Computed values

When Zn₈GeSi₇Sb₁₆ (2 1 3) in No. 82 is calculated with r2SCAN meta-GGA (remark: may be polar), the specific surface energy is 0.69 J/m². We ran r2SCAN meta-GGA on the (20-1) surface of Sc2InS4 in C2/m (another cut) and found that its specific surface energy is 0.44 J/m².